[r²SCAN] W/CdTe(001) stack: interface energy = 2.09 J/m²
[r²SCAN] W/ZnO(0001) stack: interface energy = -0.07 J/m²
[r²SCAN] Hf2Pd on 4H-SiC(000-1): interface energy = 1.20 J/m²
[r²SCAN] Ni5Ga3/ZnSe(110) stack: interface energy = 1.28 J/m²